First-principles data

[r2SCAN] ordered Hf0.5Zr0.5O2 (Cmmm), Co_i center (remark: this charge state isn't settled): nearest-neighbour distance d_NN of Co (neighbour: O), charge +2 = 1.91 Å